Computed values

Q: What does ωB97X-D3(BJ) give for the entrance-channel complex of the gas-phase NiCl₂ + CH₃OH → Ni(CH₃O)Cl + HCl protolysis (multiplicity = 3)?
A: The H-Cl internuclear distance for the bond formed in going from reactants to products is 2.74 Å and the Mayer bond order of the new H–Cl bond made by the reaction is 0.03.

Q: What does ωB97X-D3(BJ) give for the transition state for the protolysis reaction MoCl₅ + CH₃CH(CH₃)OH → Mo(CH₃CH(CH₃)O)Cl₄ + HCl in the gas phase (doublet pathway)?
A: The distance between the H and Cl atoms of the bond being made is 1.46 Å and the Mayer bond order of the incipient H···Cl bond is 0.62.

Task: estimate the ωB97X-D3(BJ) result for the saddle point for the gas-phase SiH₂Cl₂ + N₂H₄ → SiH₂ClNHNH₂ + HCl protonolysis reaction (on the S = 0 spin surface).
Answer: distance between the H and Cl atoms of the bond being made 1.63 Å and Mayer bond order of the incipient H···Cl bond 0.50

Task: estimate the ωB97X-D3(BJ) result for the entrance-channel complex of the gas-phase CuCl + HI → CuI + HCl protolysis (spin multiplicity 1).
Answer: H-Cl internuclear distance for the bond formed in going from reactants to products 5.00 Å and Mayer bond order of the new H–Cl bond made by the reaction 0.00

Q: What does ωB97X-D3(BJ) give for an intermediate of the gas-phase silylation RhCl(CO)2 + SiH2Cl2 → Rh(SiHCl2)(CO)2 + HCl (singlet, whose only reacting bonds are the old Rh-Cl and the new Rh-Si)?
A: The H-Cl internuclear distance for the bond formed in going from reactants to products is 3.83 Å and the Mayer bond order of the new H–Cl bond made by the reaction is 0.04.

Q: What does ωB97X-D3(BJ) give for the product complex of the gas-phase silylation AlCl3 + SiH4 → Al(SiH3)Cl2 + HCl (singlet)?
A: The H-Cl internuclear distance for the bond formed in going from reactants to products is 1.29 Å and the Mayer bond order of the new H–Cl bond made by the reaction is 0.93.

Q: What does ωB97X-D3(BJ) give for the gas-phase formation of Al(OOH)Cl₂ and HCl from AlCl₃ and H₂O₂ by protonolysis?
A: The newly formed H–Cl bond distance in product 2 is 1.28 Å and the Mayer bond index for the H-Cl bond formed in the second product is 0.99.

Task: estimate the ωB97X-D3(BJ) result for the saddle point for the gas-phase SiCl(CH₃)₃ + N₂H₄ → Si(CH₃)₃(NHNH₂) + HCl protonolysis reaction (on the S = 0 spin surface).
Answer: distance between the H and Cl atoms of the bond being made 2.42 Å and Mayer bond order of the incipient H···Cl bond 0.04